Simulation summary

harmonic transition-state theory on rev-vdW-DF2 run on reaction Ti(CH3NCH2)(N(CH3)2)Cl2* → Ti(N(CH3)2)Cl2* + CH3NCH2* on Al-terminated γ-TiAl(110) (remark: this method missed its lab check on barriers) finished: log10(kf/s⁻¹) at 200 °C = 7.4, log10(kf/s⁻¹) at 300 °C = 8.5, log10(kf/s⁻¹) at 400 °C = 9.3, log10 of the reverse reaction rate per site in s⁻¹ at unit coverages and 300 °C = 8.3
HSE06 + transition-state theory with r2SCAN prefactors run on (H₂)_i in low-density a-InGaZnO₄ (ρ = 5.53 g cm⁻³), mean over sites beside voids (remark: a learned potential made the glass; not checked against measurements) finished: log10 of the per-second rate of H₂ relocation over the lowest barrier, 0 charge state, 100 °C = 3.4, log10 of the per-second rate of H₂ relocation over the lowest barrier, 0 charge state, 250 °C = 5.8, log10 of the per-second rate of H₂ relocation over the lowest barrier, 0 charge state, 400 °C = 7.2